Computed values

Q: What does SevenNet-0 (machine-learned potential) give for a Zr_{Nb}⁰ center in NbZrSb (I4/mmm, no. 139) (30-atom cell, from the pure elements)?
A: The energy of formation is -0.43 eV.

Task: estimate the HSE06+D3(BJ) result for a neutral Sn vacancy (site 1 of 3) in Zr2Sn3S3Se7 (P1) (30-atom cell, from the pure elements) (remark: doubtful: it includes the strain energy of another functional's geometry).
Answer: energy of formation 5.31 eV

Q: What does r2SCAN+D3(BJ)-ATM give for a V_{S}⁰ center (site 3 of 6) in YNaP₂S₆ (P1̄, no. 2) (40-atom cell, from the pure elements) (remark: doubtful: it includes the strain energy of another functional's geometry)?
A: The energy of formation is 1.68 eV.

Task: estimate the r2SCAN meta-GGA result for a neutral Cu-on-In antisite in Pd9CuIn2 (P4/mmm) (24-atom cell, from the pure elements).
Answer: energy of formation 1.78 eV

Q: What does SG4 give for a neutral Al-on-Ni antisite in Ni2Al9 (P21/c) (44-atom cell, Al-rich) (remark: doubtful: it includes the strain energy of another functional's geometry)?
A: The energy of formation is 1.30 eV.

Task: estimate the r2SCAN meta-GGA result for a neutral Tb vacancy in RbTbS2 (R-3m) (28-atom cell, from the pure elements) (remark: doubtful: it includes the strain energy of another functional's geometry).
Answer: energy of formation 10.05 eV

Q: What does r2SCAN meta-GGA give for an In_{Sb}⁰ center in AlIn₃As₃Sb (Pm, no. 6) (32-atom cell, from the pure elements)?
A: The energy of formation is 1.60 eV.

Q: What does DFT (PBEsol) give for a V_{Al}⁰ center in Al₂Pt₃La (P6/mmm, no. 191) (36-atom cell, from the pure elements)?
A: The energy of formation is 2.08 eV.

Q: What does SevenNet-l3i5 (machine-learned potential) give for a V_{O}⁰ center in SnCu₆O₈ (Fm3̄m, no. 225) (30-atom cell, from the pure elements)?
A: The energy of formation is 1.88 eV.

Q: What does DFT (PBEsol) give for a neutral Ti vacancy in TiFePd4 (Cmmm) (36-atom cell, from the pure elements)?
A: The energy of formation is 3.47 eV.

Task: estimate the DFT-LDA result for a Va_{V}⁰ center in VB₃ (C2/m, no. 12) (24-atom cell, V-rich) (remark: doubtful: it includes the strain energy of another functional's geometry).
Answer: energy of formation 5.28 eV

Q: What does SevenNet-0 (machine-learned potential) give for an Auᵢ⁰ center in Ga₆Au₃Sr₂ (P31m, no. 157) (33-atom cell, from the pure elements)?
A: The energy of formation is 0.26 eV.

Q: What does PET-MAD-S 1.6 (machine-learned potential) give for a V_{Zr}⁰ center in Nb₂ZrN₃ (R32, no. 155) (48-atom cell, from the pure elements)?
A: The energy of formation is 2.97 eV.

Q: What does DFT (PBEsol) give for a neutral O interstitial in La3Pt2Zn4 (C2/m) (27-atom cell, from the pure elements)?
A: The energy of formation is -3.93 eV.

Q: What does HSE06 hybrid DFT give for a neutral Ti-on-W antisite in TiNbWAl (F-43m) (32-atom cell, from the pure elements) (remark: doubtful: it includes the strain energy of another functional's geometry)?
A: The energy of formation is 0.72 eV.

Task: estimate the vdW-DF-C09 result for an Oᵢ⁰ center in NbScSr₂O₆ (C2/m, no. 12) (30-atom cell, from the pure elements) (remark: doubtful: it includes the strain energy of another functional's geometry).
Answer: energy of formation 0.45 eV